Simulation summary

bare Mo(110) versus 4H-SiC(0001), with one OH on each top Si atom, initial uptake of MoCl5 after the inhibitor (dimethylamino)trimethylsilane (100 Pa; a layer with a one-molecule gap in each cell wherever it stays), at 10 Pa precursor
functional: transition-state theory on r²SCAN+rVV10 (no better than guessing on published processes)
remark: this method missed its lab check on sticking probabilities; first steps on ideal surfaces, not a film's selectivity; this approach missed its lab check on selectivity; uptake on Mo(110) may be too high; uptake on hydroxylated SiC may be too high
log₁₀(r(Mo(110))/r(hydroxylated SiC)), T = 250 °C: 8.4
log₁₀(r(Mo(110))/r(hydroxylated SiC)), T = 400 °C: 7.9
log₁₀(r(Mo(110))/r(hydroxylated SiC)), T = 550 °C: 7.6